Simulation summary

compound & space group & method & calculated band gap Eg [eV] \\
\hline
Cs2 F6 K3 Li1 & C2 & HSE & 7.28 \\